Simulation summary

HfSiC2 (11-20) surface (space group P3m1), 6.7 Å thick; DFT (r2SCAN); average nearest-neighbor distance: 1.900 Å; film thickness measured between the outermost atomic centers: 5.330 Å; minimum distance between any two atoms: 1.784 Å
Ti2SiGe (010) surface (space group C2/m), 5.5 Å thick; DFT-PBE; average nearest-neighbor distance: 2.639 Å; film thickness measured between the outermost atomic centers: 3.943 Å; minimum distance between any two atoms: 2.566 Å
CoP (001) surface (space group Pnma), 5.5 Å thick; DFT-PBEsol; average nearest-neighbor distance: 2.179 Å; film thickness measured between the outermost atomic centers: 4.519 Å; minimum distance between any two atoms: 2.163 Å
CoAuPb4 (100) surface (space group I422), 13.8 Å thick; DFT (LDA); average nearest-neighbor distance: 2.689 Å; film thickness measured between the outermost atomic centers: 12.64 Å; minimum distance between any two atoms: 2.602 Å
BiSbTe3 (space group P2/m), sheet, thickness 1 layer; PBE+D3(BJ); average nearest-neighbor distance: 3.037 Å; thickness excluding van der Waals radii: 7.536 Å; cell parameter a: 4.289 Å; cell length b: 7.458 Å
TiNbSi4 (110) surface (space group F222), 8.3 Å thick; DFT-PBEsol; average nearest-neighbor distance: 2.492 Å; film thickness measured between the outermost atomic centers: 7.463 Å; minimum distance between any two atoms: 2.431 Å
PtPb (10-10) surface (space group P6_3/mmc), 7.5 Å thick; DFT-PBEsol; average nearest-neighbor distance: 2.749 Å; film thickness measured between the outermost atomic centers: 5.877 Å; minimum distance between any two atoms: 2.719 Å
KGdO2 (space group R-3m), (11-20) surface, 3.5 Å film; DFT-PBEsol; average nearest-neighbor distance: 2.223 Å; film thickness measured between the outermost atomic centers: 1.935 Å; minimum distance between any two atoms: 2.098 Å
Nb3W (110) surface (space group Fm-3m), 9.2 Å thick; DFT-PBE; average nearest-neighbor distance: 2.734 Å; film thickness measured between the outermost atomic centers: 6.870 Å; minimum distance between any two atoms: 2.682 Å
CsInO2 (space group P63/mmc), (11-20) surface, 3.4 Å film; DFT-PBEsol; average nearest-neighbor distance: 2.257 Å; film thickness measured between the outermost atomic centers: 2.851 Å; minimum distance between any two atoms: 2.066 Å
InGaAl3As5 (space group R3m), (11-20) surface, 4.1 Å film; DFT-PBE; average nearest-neighbor distance: 2.442 Å; film thickness measured between the outermost atomic centers: 2.922 Å; minimum distance between any two atoms: 2.411 Å
TiNbGe4 (010) surface (space group Amm2), 3.7 Å thick; DFT-PBE; average nearest-neighbor distance: 2.620 Å; film thickness measured between the outermost atomic centers: 3.579 Å; minimum distance between any two atoms: 2.548 Å
HfTi4N5 (space group Immm), (001) surface, 7.6 Å film; DFT-PBE; average nearest-neighbor distance: 2.036 Å; film thickness measured between the outermost atomic centers: 6.077 Å; minimum distance between any two atoms: 1.998 Å
Bi, (11-20) film, about 12 Å thick, with Sn for the outermost Bi; DFT-PBE; average nearest-neighbor distance: 3.027 Å; thickness excluding van der Waals radii: 8.711 Å; distance from a substituted site to the nearest host atom in the film: 3.015 Å
Li2ClF (110) surface (space group P4/mmm), 21.2 Å thick; DFT (r2SCAN); average nearest-neighbor distance: 2.110 Å; film thickness measured between the outermost atomic centers: 20.61 Å; minimum distance between any two atoms: 1.789 Å
vacancy-ordered double perovskite Rb2PdCl6 (111) surface, 11.4 Å thick; DFT (r2SCAN); average nearest-neighbor distance: 2.580 Å; film thickness measured between the outermost atomic centers: 8.443 Å; minimum distance between any two atoms: 2.329 Å
3R-LaCuO2 (11-20) surface, 7.6 Å thick; DFT-PBEsol; average nearest-neighbor distance: 1.920 Å; film thickness measured between the outermost atomic centers: 5.441 Å; minimum distance between any two atoms: 1.789 Å
In2AlSb2As (space group Imm2), (010) surface, 6.6 Å film; DFT-PBEsol; average nearest-neighbor distance: 2.665 Å; film thickness measured between the outermost atomic centers: 4.854 Å; minimum distance between any two atoms: 2.602 Å
Ti2Mo2CN3 (100) surface (space group Imm2), 7.2 Å thick; DFT-PBEsol; average nearest-neighbor distance: 2.049 Å; film thickness measured between the outermost atomic centers: 5.660 Å; minimum distance between any two atoms: 1.963 Å
TaN (space group P63/mmc), (10-10) surface, 10.2 Å film; DFT-PBEsol; average nearest-neighbor distance: 2.152 Å; film thickness measured between the outermost atomic centers: 8.968 Å; minimum distance between any two atoms: 2.119 Å
Co (space group Fm-3m), (001) surface, 12.2 Å film; DFT-PBEsol; average nearest-neighbor distance: 2.431 Å; film thickness measured between the outermost atomic centers: 10.32 Å; minimum distance between any two atoms: 2.414 Å
Ba2CaB2O6 (100) surface (space group C2/m), 4.2 Å thick; DFT-PBEsol; average nearest-neighbor distance: 1.707 Å; film thickness measured between the outermost atomic centers: 3.922 Å; minimum distance between any two atoms: 1.371 Å
Cu3Au-type MnPt3 (111) surface, 11.3 Å thick; DFT-PBE; average nearest-neighbor distance: 2.745 Å; film thickness measured between the outermost atomic centers: 9.102 Å; minimum distance between any two atoms: 2.721 Å
CoAuAgGa (110) surface (space group P4mm), 8.2 Å thick; DFT-PBEsol; average nearest-neighbor distance: 2.509 Å; film thickness measured between the outermost atomic centers: 6.625 Å; minimum distance between any two atoms: 2.298 Å